Q: What does r2SCAN+rVV10 with HSE06 band edges give for Ba₃P₄ (110) deposited on PbS (100)?
A: The valence band step from the substrate to the film is -0.157 eV and the conduction band step from the substrate to the film is 0.470 eV.